Simulation summary

With r²SCAN, we obtain for Ga2Ru in Fddd a cohesive energy of 4.42 eV per atom.
When Tl2O (R-3m) is measured, the cohesive energy is 2.69 eV per atom (heats of formation). With r²SCAN+rVV10, we obtain for Tl2O (thallium(I) oxide) in R-3m a cohesive energy of 3.20 eV per atom.
With r²SCAN, we obtain for In2Zn2S5 in R3m a cohesive energy of 3.28 eV per atom.
In the lab, YCl3 (C2/m) shows a cohesive energy of 4.64 eV per atom (heats of formation). With r²SCAN+rVV10, we obtain for YCl3 (yttrium chloride) in C2/m a cohesive energy of 4.75 eV per atom.
With r²SCAN, we obtain for isoferroplatinum (Pt3Fe) a cohesive energy of 5.73 eV per atom.
With r²SCAN+rVV10, we obtain for orthorhombic dicalcium germanide a cohesive energy of 3.56 eV per atom.
With r²SCAN+rVV10, we obtain for RbCaF3 (rubidium calcium fluoride) in Pm-3m a cohesive energy of 4.90 eV per atom.
Calculations on half-Heusler HfNiSn in F-43m (on the r2SCAN structure) with RPA yield a cohesive energy of 5.32 eV per atom.
With r²SCAN, we obtain for AlTi2N MAX phase a cohesive energy of 5.73 eV per atom.
As measured, V4O7 (P-1) has a cohesive energy of 6.0567 eV per atom (triclinic, 0 K). With r²SCAN, we obtain for Magnéli phase tetravanadium heptoxide a cohesive energy of 6.17 eV per atom.
With r²SCAN, we obtain for In2Na2SiS6 in Cc a cohesive energy of 3.69 eV per atom.
Calculations on Ru2VGe in Fm-3m with r²SCAN yield a cohesive energy of 5.70 eV per atom.
Calculations on LaCuOSe (lanthanum copper oxyselenide) in P4/nmm with r²SCAN yield a cohesive energy of 5.52 eV per atom.
As measured, SrH2 (Pnma) has a cohesive energy of 2.69 eV per atom. Calculations on cotunnite-type SrH2 in Pnma (on the r2SCAN structure) with diffusion Monte Carlo yield a cohesive energy of 2.80 eV per atom.
In the lab, GaN (P63mc) shows a cohesive energy of 4.53 eV per atom (wurtzite). Calculations on alpha-gallium nitride with r²SCAN yield a cohesive energy of 4.47 eV per atom.
Calculations on CuCrO2 (cuprous chromite) in R-3m with r²SCAN yield a cohesive energy of 5.02 eV per atom.